r²SCAN gives an O atom (bonded to 2 In and 2 Ga; to 1 In, 2 Ga and 1 Zn without the defect; 2.03 Å from the defect) at an O vacancy (charge +2; the missing O was bonded to 3 In; nearest metals In at 2.2 Å, In at 2.3 Å, In at 2.4 Å, Zn at 2.8 Å and Ga at 3.4 Å) in a-InGaZnO4 cooled at a rate of 3 × 10¹² K/s (remark: such values missed their lab check; a learned potential made the glass; includes a lasting rearrangement of the glass) an electric quadrupole coupling constant C_Q of the O-17 nucleus of 3.04 MHz and a quadrupolar asymmetry of 0.64.